* V12MnAl3 (Pmmm): r²SCAN states at the Fermi level per eV per atom of its element (V 3d) 0.94, states at the Fermi level per eV per atom of its element (Mn 3d) 0.28, states at the Fermi level per eV per atom of its element (Al 3p) 0.15